Computed values

Gd2S3-type Sc2O3 (space group Pnma), (100) surface, 8.4 Å film / r²SCAN+rVV10 / ionization energy 6.79 eV